At the r2SCAN+rVV10 on rescaled r2SCAN geometries level, a carbon interstitial defect in hexagonal tantalum disilicide (P6_222, hexagonal) (energetically preferred site, C with 2 Si and 1 Ta neighbors, CH4 as the C source, H2 released) (remark: not checked against measurements) shows an energy of solution ΔE_sol (ZPE not included) of 4.72 eV and a solution energy including r2SCAN zero-point energy of 4.19 eV.

At the r2SCAN-D4/SMD//B3LYP-D4 level, the aqueous cleavage of the Si-P bond of SiH2(OH)-PH2 (a cluster model of phosphorus-doped silicon) by water (helped by NH3) (3 additional explicit H₂O, etchant at 1 mol L⁻¹, associative reaction path) (remark: this method missed its lab check) shows a Gibbs free energy of the reactant complex relative to the separated reactants at 25 °C of 5.9 kJ/mol, a G(TS1) − G(separated reactants) for Si–O bond formation with H transfer at 25 °C of 43.3 kJ/mol, a free energy of intermediate 1 (adduct) at 25 °C with respect to the separated reactants of 30.7 kJ/mol, a Gibbs free energy of TS2 (Si–P bond cleavage) relative to the separated reactants at 25 °C of 38.6 kJ/mol, a Gibbs energy of the 2nd intermediate with respect to the infinitely separated reactants at 25 °C (bond ruptured, new group attached to the centre) of 3.9 kJ/mol and a G(TS3, H transfer) − G(isolated reactants) at 25 °C of 3.1 kJ/mol.